First-principles data

* yttrium difluoride (YF2) (space group I4/mmm, tetragonal): DFT-r2SCAN V/N 13.9 A^3/atom
* Al8Mn4Ce (space group I4/mmm, tetragonal): DFT-r2SCAN V/N 15.8 A^3/atom